DFT results

RPBE ΔSCF on r2SCAN+rVV10 geometries run on clean (001)-oriented C54 TiSi2 surface, surface Ti atom (bonded to 2 H and 8 Si, and to C of the adsorbate; level with the adsorbate-free surface's top heavy atom) beside reacted Sn(NMe2)4 (split into C2H6NSn (on Si and Ti), 2 × C2H6N (on Ti) and C2H6N (on Si)), coverage 0.64 per nm² (remark: its lab check passed, but had no case like this; the thin slab distorts; the surface is metastable, as it has a lower form; other products may be lower) finished: Ti 2p3/2 relative binding energy (substrate line set to zero) = 0.46 eV
RPBE ΔSCF on r2SCAN+rVV10 geometries run on clean TiN(100) slab, surface Ti atom (bonded to 5 N, and to Cl of the adsorbate; 0.1 Å above the adsorbate-free surface's top heavy atom; one of 2 alike) beside reacted Cl2 (split into 2 × Cl (on Ti)), coverage 0.86 per nm² (remark: its lab check passed, but had no case like this; other products may be lower) finished: Ti 2p3/2 relative binding energy (substrate line set to zero) = 0.52 eV